crystal & symmetry & case & method & result \\
\hline
GaNiPtSc(11$\bar{2}$0) surface & P6$_3$mc & film thickness 10.4 Å & r²SCAN & average nearest-neighbour interatomic distance 2.528 Å; slab thickness d between the centres of the outermost atoms 8.339 Å; shortest interatomic distance 2.421 Å \\
stannous monofluorophosphate & P2$_1$/c & two-dimensional structure, 2-layer stack & r2SCAN+rVV10 & average nearest-neighbour interatomic distance 1.627 Å; thickness t measured between outermost atomic centres 10.90 Å; mean layer spacing 6.285 Å \\